{"compound": "hexagonal La2O3", "space_group": "P-3m1", "system": "Y on La's site, charge -1, spin 1/2, about Cs symmetry, nucleus: La with 7 O at 2.37 to 2.90 Å, 3.73 Å from the atom with the most spin, mean of 2 alike", "method": "r2SCAN on HSE06 geometries", "remark": "the defect's images may have set the spin's place", "net spin within the atom's Voronoi cell [electrons]": 0.074}
{"compound": "TaAl3", "space_group": "I4/mmm", "system": "D022 lattice held at a constant hydrostatic tension of 2 GPa and strained in tension along [100], other stresses relaxed, stress and strain counted from the hydrostatically loaded state", "method": "DFT-r2SCAN", "remark": "past the first instability in r2SCAN", "true tensile stress at 13.8% strain [GPa]": 22.3, "true tensile stress at 15% strain [GPa]": 22.6, "true tensile stress at 15.6% strain [GPa]": 22.2, "true tensile stress at 16.2% strain [GPa]": 20.3, "true tensile stress at 17.5% strain [GPa]": -2.13}
{"compound": "a-InGaZnO4 cooled at a rate of 270 × 10¹² K/s", "system": "O atom (bonded to 1 In, 1 Ga and 2 Zn; 2.62 Å from the defect) at an O vacancy with one H 4.0 Å away (charge +1; as H on metal; the missing O was bonded to 1 In and 2 Zn; the metals nearest to the vacant site are Zn at 1.8 Å, In at 2.2 Å, Zn at 2.3 Å, In at 2.8 Å and Ga at 3.1 Å)", "method": "HSE06 on r2SCAN geometries", "remark": "such values missed their lab check; a learned potential made the glass; includes a lasting rearrangement of the glass; the sign means little, as η is near 1", "nuclear quadrupole coupling constant C_Q of ¹⁷O [MHz]": -3.42}
{"compound": "diffusion of the interstitial O along the coincidence interface of Al3Sc(111) with N-terminated wurtzite AlN(000-1)", "system": "lattices matched 4:13 by surface cells, in-plane rotation 13.9°, AlN lattice strained to fit by 3.2% and 3.2%", "method": "RPBE", "remark": "the same calculation in r2SCAN missed its lab check; an idealized interface", "segregation energy of the defect from the Al3Sc lattice interior (negative = trapped at the boundary) [eV]": -1.64}
{"compound": "O dangling bond (backed by one Si) with added H near the interface of amorphous SiO2 on monolayer MoS2", "system": "0.5 angstroms inside the SiO2 (amorphous) from interface 1", "method": "HISS", "remark": "one site in one model; a lower structure may be missing; the same calculation in HSE06 missed its lab check", "atomic H binding energy (positive if bound), EF at mid-gap of single-layer MoS2 [eV]": 5.06, "passivation energy relative to a free H atom (positive for binding), EF at the conduction-band edge of monolayer MoS2 [eV]": 3.99}
{"compound": "hydroxylated β-Ga2O3(010), with 5.8 terminal OH and 5.8 bridging OH per nm²", "system": "reaction O-GaMe2* + H2O2 → O-GaMe(OMe)* + H2O (oxidant's insertion; following O-H* + GaMe3 → O-GaMe2* + CH4; the grafted Ga is bonded to one O and one OH of the surface), 1.37 nm² cell", "method": "transition-state theory on rev-vdW-DF2//r2SCAN+rVV10", "remark": "not checked against measurements", "log10 of the number of barrier crossings per second per free site from the gas at 1 Torr, 100 °C": 1.0, "log10 of the number of barrier crossings per second per free site from the gas at 1 Torr, 200 °C": 0.9, "log10 of the number of barrier crossings per second per free site from the gas at 1 Torr, 300 °C": 0.9, "log10 of the number of barrier crossings per second per free site from the gas at 1 Torr, 400 °C": 0.9, "log k (base 10, s⁻¹) referenced to the adsorbed state, T = 100 °C": 2.0, "log k (base 10, s⁻¹) referenced to the adsorbed state, T = 200 °C": 4.3}
{"compound": "gas-phase dissociative electron attachment e⁻ + FeCp2 → FeCp + Cp⁻", "method": "CCSD(T)//ωB97X-D3(BJ)", "remark": "not checked against measurements; some of this molecule's thresholds have a large triples correction; a ground state's spin is unsure", "thermodynamic threshold (T = 0 K) [eV]": 3.15}
{"compound": "cubic Y2O3", "space_group": "Ia-3", "system": "Si on Y's site next to interstitial H, charge 0, C3 symmetry, local vibrational mode: the 2nd highest of 4, a bend or wag of H across its bond to Si, 2-fold degenerate", "method": "DFT-r2SCAN", "remark": "the structure may be metastable in r2SCAN", "KE(defect H)/KE(mode)": 0.93, "mode kinetic energy fraction on O at 1.68 Å from the defect's Si": 0.02}
{"compound": "Ru(CO)5 adsorbed on Ru(0001)", "method": "detailed balance with unit sticking on RPBE//rev-vdW-DF2", "remark": "the same calculation in rev-vdW-DF2 missed its lab check on binding energies; a ligand is bound by another atom than usual; some starts fell apart, so it may be short-lived", "log10 k_des(200 °C) in s⁻¹": -3.3, "log10 k_des(300 °C) in s⁻¹": 0.7, "log10 k_des(400 °C) in s⁻¹": 3.5}
{"compound": "SnO2 (amorphous)", "system": "one Ar atom, at one cell's bottleneck, in a ring of 5 Sn and 5 O atoms, centred 1.59 Å from the nearest atom of the undisturbed glass, closest contact Ar to O 2.43 Å", "method": "rev-vdW-DF2 on r2SCAN+rVV10 geometries", "remark": "not checked against measurements; a learned potential made the glass; bonds of the glass change; a lower path may be missing", "permeation activation energy EP (maximum along the most favorable pathway through the glass, measured from the free gas) [eV]": 5.16, "diffusion barrier (highest point on the lowest-barrier path through the glass, relative to the lowest-energy site) [eV]": 2.92}
{"compound": "gas-phase protolysis Ru(CH3)Cp(CO)2 + HI → Ru(CH3)I(CO)2 + CpH", "method": "transition-state theory with Eckart tunneling on ωB97M-V//ωB97X-D3(BJ)", "remark": "this method missed its lab check on rates", "log10 of the high-pressure-limit rate constant (cm³ molecule⁻¹ s⁻¹) at 100 °C": -29.6, "log10 of the high-pressure-limit rate constant (cm³ molecule⁻¹ s⁻¹) at 200 °C": -26.3, "log10 of the high-pressure-limit rate constant (cm³ molecule⁻¹ s⁻¹) at 300 °C": -24.1, "log10 of the high-pressure-limit rate constant (cm³ molecule⁻¹ s⁻¹) at 400 °C": -22.5}
{"compound": "N2H4 on the (321) surface of molybdenum precovered with 1.2 C6H6 species per nm²", "system": "simulation cell of 1.67 nm² in the surface plane", "method": "r2SCAN+rVV10//rev-vdW-DF2", "remark": "the same calculation in rev-vdW-DF2 missed its lab check on clean surfaces; the clean surface's cell may differ in width", "adsorption energy penalty vs. the clean surface (positive = weaker binding) [eV]": 0.17}
{"compound": "4-atom Mn cluster adsorbed on Si(111) whose top Si atoms each carry one CH3", "system": "putative global minimum, unreacted with the surface", "method": "DFT-PBEsol", "remark": "the same calculation in r2SCAN+rVV10 missed its lab check; rests on an intact structure that is metastable against reacting with the surface; a cluster changed between flat and heaped in this method; its magnetic state differs between methods", "Eb = (E_slab + n E_atom − E_cluster/slab)/n [eV]": 1.35}
{"compound": "reaction of the F⁻ anion with SnF3–OSn(OH)3 (model compound for SnO2) that cleaves the Sn–O linkage in water", "system": "3 additional explicit waters, etchant concentration 1 mol L⁻¹, via initial coordination of the entering ligand to the metal, not the lowest route located", "method": "LC-ωPBE-D3(BJ)/SMD//B3LYP-D4", "remark": "this method missed its lab check; the metal has fewer neighbors than in many solids, so may react far more easily than its film; the metal may hold too few waters; ωB97M-V's barriers on metals are below measured ones; forms with a further bridge, which can be much lower, were left out", "Δ‡G at 25 °C (greatest increase from the reactants or any preceding local minimum) [kJ/mol]": 92.1}
{"compound": "the aqueous cleavage of the Si-O bond of Si(OSiH3)3-OH (a cluster model of SiO2) by water (helped by NH4⁺)", "system": "3 further explicit waters, etchant at 1 mol/L, associative path", "method": "ωB97M-V/C-PCM//B3LYP-D4", "remark": "this method missed its lab check", "Gibbs free energy of association of the separated reactants into the reactant complex at 25 °C [kJ/mol]": 27.8, "Gibbs activation energy ΔG‡ of TS1 measured from the separate reactants (2 H transfers with formation of the Si-O bond, 25 °C) [kJ/mol]": 103.2, "relative Gibbs energy of the intermediate adduct (25 °C, separated reactants taken as zero) [kJ/mol]": 100.4, "ΔG(separated reactants → product complex) at 25 °C [kJ/mol]": 26.2}
{"compound": "H-passivated GaP(001) with a 2×2 reconstruction", "system": "neutral Se atom on P's site, one H atom per surface dimer, 1.18 nm² supercell", "method": "RPBE//r2SCAN+rVV10", "remark": "r2SCAN+rVV10 missed its lab check; includes a rearrangement of the surface", "segregation energy from the ninth atomic layer to the top atomic layer (a covered site) (negative if favourable) [eV]": -0.53, "segregation energy from the ninth atomic layer to the top atomic layer (a threefold site next to one anion) (negative if favourable) [eV]": -1.11}